LDA predicts that Bi4SeTe5 (space group Cm) (remark: doubtful) has a near-Fermi-level density of states (DOS, window half-width ≈ 0.2 eV) of 0.075 states/eV per atom.

PBEsol gives Hf₃MoN₂ (space group Amm2, #38) (+2.4% uniaxial strain parallel to [001]) a near-Fermi-level density of states (DOS, window half-width ≈ 0.2 eV) of 0.532 states/eV per atom, an energy difference ΔE with respect to the unstrained lattice of 9.096 meV per atom and a uniaxial stress (+ tensile, − compressive) of 8.168 GPa.

LDA predicts that Fe3PdN (space group Pm-3m) has a near-Fermi-level density of states (DOS, window half-width ≈ 0.2 eV) of 1.008 states/eV per atom, an electron spin polarization in an energy window around EF of -53.63 % and a highest spin magnetic moment among all atomic sites of 2.402 μB.

r2SCAN predicts that InAgF2Cl2 (space group P4mm) (at 3 GPa) has a near-Fermi-level density of states (DOS, window half-width ≈ 0.2 eV) of 0.191 states/eV per atom.

rev-vdW-DF2 predicts that TiRuP (space group P-62m) has a near-Fermi-level density of states (DOS, window half-width ≈ 0.2 eV) of 0.764 states/eV per atom.

optB88-vdW gives CoNiRuSi₆ (space group P3m1, #156) a near-Fermi-level density of states (DOS, window half-width ≈ 0.2 eV) of 0.386 states/eV per atom.

PBE gives Co₃FeNi₃Pt (space group P4mm, #99) (uniaxial [001] strain of +2%, laterally clamped) a near-Fermi-level density of states (DOS, window half-width ≈ 0.2 eV) of 1.065 states/eV per atom, an electron spin polarization in an energy window around EF of -67.05 %, a highest spin magnetic moment among all atomic sites of 2.811 μB, an energy difference ΔE with respect to the unstrained lattice of 3.823 meV per atom and a uniaxial stress (+ tensile, − compressive) of 5.383 GPa.

AM05 predicts that NbO₆Sr₂Zr (space group I4/m, #87) has a near-Fermi-level density of states (DOS, window half-width ≈ 0.2 eV) of 0.226 states/eV per atom and an E − E(P4/mmm) of -17.68 meV per atom.

LDA predicts that NiPdPtRu₃ (space group Pmm2, #25) has a near-Fermi-level density of states (DOS, window half-width ≈ 0.2 eV) of 1.503 states/eV per atom.

PBEsol gives HfN₂W (space group P6̄m2, #187) (+1.5% equibiaxial strain in (0001)) a near-Fermi-level density of states (DOS, window half-width ≈ 0.2 eV) of 0.395 states/eV per atom, a mean magnitude of the group velocity on the Fermi surface of 3.070 10⁵ m/s, an energy difference ΔE with respect to the unstrained lattice of 7.888 meV per atom and a mean in-plane normal stress in the tension-positive convention of 7.483 GPa.

r2SCAN predicts that ReCl₆ (rhenium(VI) chloride) (space group R3̄, #148) has a near-Fermi-level density of states (DOS, window half-width ≈ 0.2 eV) of 0.511 states/eV per atom, an electron spin polarization in an energy window around EF of 99.91 % and a highest spin magnetic moment among all atomic sites of 0.927 μB.

PBEsol predicts that CGe₅Si₂ (space group P3m1, #156) has a near-Fermi-level density of states (DOS, window half-width ≈ 0.2 eV) of 0.092 states/eV per atom.